crystal; space group; system; theory; remark; result
a-InGaO (In:Ga = 1:1); -; "O atom (of a hydroxyl; neighbours In at 2.17 Å (which has 5 O), In at 2.34 Å (6 O), In at 2.59 Å (7 O); H at 0.980 Å; 0.98 Å from the defect) at interstitial H (charge +1; as a hydroxyl; nearest metals In at 2.7 Å, In at 2.7 Å, In at 2.9 Å, Ga at 2.9 Å and In at 3.0 Å)"; LAK ΔSCF on r²SCAN geometries; "a learned potential made the glass; without the cell's charged background, about 0.2 eV higher per unit of positive charge"; ΔEB(O 1s) with respect to the pristine-film O average 1.30 eV
iPrOH adsorbed on hydroxylated hexagonal La2O3(0001), with 10.0 OH per nm²; -; coverage 0.83 × 10¹⁴ cm⁻², molecular state; r²SCAN+rVV10; "one of several forms of this termination; the surface is metastable, as it has a lower form"; "surface deformation energy 0.29 eV; energy cost of distorting the adsorbate from its free geometry to its adsorbed geometry 0.29 eV; interaction energy between the distorted adsorbate and distorted surface -1.77 eV; nonlocal vdW term of the adsorption energy -0.31 eV"
TiN (100), bare; -; "reaction MoO2Br2 → MoO2Br* + Br* at a full inhibitor layer of acetylacetone (enol) (bound by Hacac → C5H7O2* + ½ H2; 3.4 per nm²), less one molecule per cell,, lateral cell area: 1.78 nm²"; optB88-vdW//r²SCAN+rVV10; not checked against measurements; reaction energy from the separated reactants to the adsorbed products -4.23 eV
H-terminated Si(100)-(2×1) (one H per dimer atom); -; band of the bend of SiH bonded to three Si (2 modes per cell) at the reacting site after the step Si-H* + HfI4 → Si-HfI3* + HI, lateral cell size 1.2 nm²; rev-vdW-DF2; the product may have lower forms; harmonic vibrational frequency (intensity-weighted average) 586 cm⁻¹
bare a-InGaZnO4 surface; -; "surface Ga atom (bonded to 3 O, and to Cl of the adsorbate; 1.1 Å below the adsorbate-free surface's top heavy atom) beside reacted Si2Cl6 (split into Cl5Si2 (on O and Zn) and Cl (on Ga)), surface coverage 0.86 nm⁻²"; PBEsol ΔSCF on r²SCAN+rVV10 geometries; "its lab check passed, but had no case like this; one small patch, and a learned potential made the glass; other products may be lower"; Ga 2p3/2 BE shift from the substrate signal 0.72 eV
Ru(0001)-(2×2) with 0.25 ML of O in hcp sites; -; Si atom (bonded to F and 3 C) of intact adsorbed SiMe3F, surface coverage 0.99 nm⁻²; r²SCAN ΔSCF on r²SCAN+rVV10 geometries; "its lab check passed, but had no case like this; the hole is probably overscreened in this small cell"; Si 2p3/2 core-level binding energy relative to EF (calibrated against one experimental peak) 101.63 eV
an As dangling bond (backed by two Ga and one Al) near the interface of Al2O3 on As-terminated GaAs(001); -; 1.0 Å into the GaAs from interface 2, the lower As-terminated (001) face of GaAs against Al2O3, total charge 0, reaction: As• + H2 → As-H + H; HSE06 + transition-state theory with a kT/h prefactor; "one path at one site in one model; the released atom ends up bonded, not free; not checked against measurements"; "log10 of the zero-point-energy-corrected forward reaction frequency in Hz (s⁻¹) at 125 °C 6.3; log10 of the zero-point-energy-corrected forward reaction frequency in Hz (s⁻¹) at 400 °C 9.2"
wurtzite Al0.75Sc0.25N with In on 12.5% of the cation sites; -; stress-free, one quasi-random Al30Sc12In6N48 cell, single domain; r²SCAN+rVV10; -; "frozen-ion piezoelectric constant e33 -0.58 C/m2; internal-strain part of the piezoelectric stress constant e33 2.61 C/m2; clamped-ion elastic stiffness C33 376 GPa"
otherwise H-covered Si0.5Ge0.5(001)-2×1, strained to the lattice of Si (−2.0%); -; "reaction SiHCl3(g) → SiHCl2* + Cl* (dissociative adsorption; SiHCl2 goes to the Ge atom and Cl to the Si atom) at the two atoms of one dimer (bare Si and bare Ge), 2.36 nm² cell"; r²SCAN+rVV10; "this method missed its lab check on barriers; a barrierless path may exist; one random arrangement of the alloy"; "activation energy with respect to the adsorbed reactant 0.28 eV; transition-state energy relative to the separated reactants -0.14 eV; reverse barrier height Eb,rev 2.01 eV; effective energy barrier (largest climb from any state to any later state on the path) 0.28 eV"
regular Zn-O bond near the boundary between an amorphous SiO2 layer and its amorphous InGaZnO4 underlayer (model 2); -; 0.1 Å into the amorphous SiO2 from interface 1, total charge 0, reaction: Zn-O + H2O → Zn-OH + H-O; r2SCAN meta-GGA; "one path at one site in one model; not checked against measurements"; back-reaction barrier, Eb,rev 0.66 eV
Pca21-phase ZrO2 doped with 3.12% Al and 3.12% Y (cation-site basis) and containing 1.56% compensating O vacancies (O-site basis); -; fully relaxed, one Zr30AlYO63 SQS, lowest unconstrained polarization switching pathway found for 32 f.u.; r2SCAN meta-GGA; not checked against measurements; ferroelectric switching barrier 14.8 meV per formula unit
c-BN; -; Ti in an interstitial position; r²SCAN with HSE06 band edges; "a lower state may be missing; less sure for a partly filled d or f shell; an unsure finite-size correction; a charge may not be stable; the host's gap may be too narrow"; "(2+/1+) thermodynamic transition level above the valence band edge 3.16 eV; (2+/1+) thermodynamic transition level below the conduction band edge 2.63 eV"
cubic Y2O3; Ia-3; interstitial H, charge +1, C1 symmetry, local vibrational mode: the highest of 3, mainly a stretch of O-H; r2SCAN meta-GGA; -; "fraction of the mode's kinetic energy localized on the defect's H atom 0.94; fractional contribution to the kinetic energy of the mode from one oxygen atom located 0.99 Å from the defect hydrogen 0.06; angle of the mode eigenvector to a ⟨111⟩ axis at the defect's hydrogen atom 10 degrees"
activated complex through which CuCl and SiH2I2 exchange ligands in the gas phase to form CuI and SiH2ClI; -; on the singlet potential energy surface; ωB97X-D3(BJ); -; "imaginary frequency ν‡ (absolute value) 85 cm⁻¹; additional inter-reactant Cu–Si bond distance 2.36 Å; MBO of the extra Cu–Si bond between the two reactants 0.51; Hirshfeld partial charge summed over the first reactant's atoms 0.11 e"
gas-phase dissociative electron attachment e⁻ + TiF(NMe2) → TiF⁻ + NMe2; -; -; PBE0-D3(BJ)//ωB97X-D3(BJ); not checked against measurements; thermodynamic threshold energy at 0 K 2.62 eV
O4SiZr; #141; substitutional Y impurity at the Zr site, most stable configuration of each charge state; HSE06 hybrid DFT; not checked against measurements; "(0/1−) thermodynamic transition level above the valence band edge 0.28 eV; pressure coefficient of the (0/-1) transition level relative to the valence band maximum -5 meV/GPa; pressure coefficient of EC − ε(0/-1) 33 meV/GPa"
tetragonal (P42/nmc) Hf0.5Zr0.5O2 with Ca on 3.12% of the cation sites and compensating vacancies on 1.56% of the O sites; -; clamped to the polar phase's (111) plane at +1% biaxial strain, in its own lowest orientation, one quasi-random Zr16Hf15CaO63 cell; r²SCAN+rVV10; -; "effective coordination of O atoms 3.3; mean bond distance of O to its bonded neighbours 2.143 Å"
atomic Cl on the unpassivated (001) facet of m-HfO2; -; coverage of 0.95 nm⁻²; RPBE-D3//r²SCAN+rVV10; "not checked against measurements; the surface is metastable, as it has a lower form; a bond of the surface opens"; "adsorption energy E_ads (negative = exothermic) -1.83 eV; adsorption energy relative to ½ Cl2 -0.53 eV"
gas-phase ion-pair formation e⁻ + InMe(OEt) → In(OEt)⁺ + CH3⁻ + e⁻; -; -; PBE0-D3(BJ)//ωB97X-D3(BJ); not checked against measurements; thermodynamic threshold energy at 0 K 8.81 eV
AlN; -; substitutional As impurity at the N site, charge state +1, 1 unpaired electron, free-carrier scattering neglected, defect concentration 1 × 10²⁰ cm⁻³; PBEsol (partly with r²SCAN force constants) + T-matrix and Boltzmann transport; "the same calculation in r2SCAN missed its lab check on dopants that give free carriers; the defect's scattering is probably a little low; leaves out scattering by the defect's spin or reorientation; from a small supercell, whose images affect the defect strongly; sensitive to a small gap between the defect's levels"; "average inverse relaxation time for phonon-defect scattering at 2 THz 20 ns⁻¹; average inverse relaxation time for phonon-defect scattering at 3 THz 440 ns⁻¹; average inverse relaxation time for phonon-defect scattering at 4 THz 400 ns⁻¹; average inverse relaxation time for phonon-defect scattering at 6 THz 170 ns⁻¹; average inverse relaxation time for phonon-defect scattering at 8 THz 180 ns⁻¹; average inverse relaxation time for phonon-defect scattering at 12 THz 160 ns⁻¹"
a-InGaZnO (In:Ga:Zn = 1:1:4); -; "Zn atom (bonded to 4 O; to 5 O without the defect; 3.89 Å from the defect) at an O vacancy holding two H (charge 0; as two H on metals; the missing O was bonded to 1 In and 3 Zn; nearest metals Zn at 1.9 Å, Zn at 2.1 Å, Zn at 2.3 Å, In at 2.6 Å and Zn at 3.1 Å)"; r2SCAN meta-GGA; "not checked against measurements; a learned potential made the glass; with the core hole its sign may differ"; "initial-state Zn 1s core-level binding energy shift relative to the Zn average in the defect-free film -0.52 eV; Zn 1s binding energy shift without final-state effects, relative to the same atom in the absence of the defect 0.02 eV"
(023) twin in C54 TiSi2; -; axes labelled shortest to longest as a, b, c; DFT (PBEsol); not checked against measurements; excess energy of the grain boundary per unit area 1.674 J m-2
pair of neutral Sb and W atoms in vacuum; -; pair energy minus the sum of the isolated-atom energies, lowest state found; scalar-relativistic PBE0; not checked against measurements; "interaction energy at a separation of 0.9 Å 457.5 eV; interaction energy at a separation of 1 Å 290.8 eV"
substitutional gold on an titanium site in a-Ti42Si8N50; -; sample mean, one value per site; r2SCAN meta-GGA; "not checked against measurements; a learned potential made the glass; some hops don't start from their lowest state; sites were chosen for an easy hop of the host's atom"; migration barrier into a neighboring Ti vacancy 0.56 eV